Calculated properties

r²SCAN run on RbK2CeF8 (I-4m2) finished: volume per atom = 18 A^3/atom